{"compound": "BeO", "space_group": "P42/mnm", "system": "-1% uniaxial strain along [100]", "method": "r2SCAN", "CBM effective mass [m_0]": 0.58}
{"compound": "InBiSe2", "space_group": "P4/mmm", "method": "HSE06", "remark": "doubtful: it includes the strain energy of another functional's geometry", "heat of formation [eV per atom]": -0.30}
{"compound": "Ta₆Al₇", "space_group": "R3̄m, no. 166", "system": "uniaxial [112̄0] strain of -1%", "method": "r2SCAN", "calculated energy band gap [eV]": 0.00}
{"compound": "NbCo4Ru5", "space_group": "P4/mmm", "method": "PET-OMat-S (machine-learned potential)", "elastic stiffness coefficient c44 [GPa]": 134.2, "isotropic Poisson ratio (VRH)": 0.305, "polycrystalline longitudinal elastic wave velocity vl [km s⁻¹]": 5.882, "speed of sound (shear waves, polycrystal) [km s⁻¹]": 3.112, "Debye temperature (elastic) [K]": 440.9}